Simulation summary

[r2SCAN-D4//PBE0-D3(BJ)] gas-phase reaction [Li(OMe)]2 → 2 Li(OMe) (remark: not checked against measurements): ΔH_298K of dissociation = 234.4 kJ/mol
[ωB97M-V//PBE0-D3(BJ)] the gas-phase reaction [Sn(OiPr)2]2 → 2 Sn(OiPr)2 (remark: not checked against measurements): ΔH_298K of dissociation = 178.5 kJ/mol, reaction Gibbs free energy at 298 K and 1 bar = 108 kJ/mol, reaction Gibbs free energy at 500 K and 1 bar = 60 kJ/mol, reaction Gibbs free energy at 700 K and 1 bar = 14 kJ/mol
[r2SCAN+rVV10//PBE0-D3(BJ)] the gas-phase reaction Hf2I8 → 2 HfI4 (remark: not checked against measurements): dissociation enthalpy (T = 298 K) = 17.9 kJ/mol
[ωB97M(2)//PBE0-D3(BJ)] the gas-phase reaction [GaMe2(OEt)]2 → 2 GaMe2(OEt) (remark: not checked against measurements): ΔH_298K of dissociation = 191.9 kJ/mol
[ωB97M-V//PBE0-D3(BJ)] gas-phase reaction [InMe2I]2 → 2 InMe2I: ΔH_298K of dissociation = 113.5 kJ/mol, reaction Gibbs free energy at 298 K and 1 bar = 59 kJ/mol, reaction Gibbs free energy at 500 K and 1 bar = 19 kJ/mol, reaction Gibbs free energy at 700 K and 1 bar = -21 kJ/mol
[PBE0-D3(BJ)] gas-phase reaction [ScH3]2 → 2 ScH3 (remark: not checked against measurements): ΔH_298K of dissociation = 270.3 kJ/mol, reaction entropy ΔS_r (298 K, 1 bar) = 184 J/(mol K)
[ωB97M-V//PBE0-D3(BJ)] gas-phase reaction [BCl2(OH)]2 → 2 BCl2(OH) (remark: not checked against measurements; the dimer is a loose pair): ΔH_298K of dissociation = 21.5 kJ/mol, reaction Gibbs free energy at 298 K and 1 bar = -23 kJ/mol, reaction Gibbs free energy at 500 K and 1 bar = -58 kJ/mol, reaction Gibbs free energy at 700 K and 1 bar = -93 kJ/mol
[PBE0-D3(BJ)] the gas-phase reaction [MoOCl4]2 → 2 MoOCl4 (remark: not checked against measurements): ΔH_298K of dissociation = 37.3 kJ/mol, reaction entropy ΔS_r (298 K, 1 bar) = 175 J/(mol K)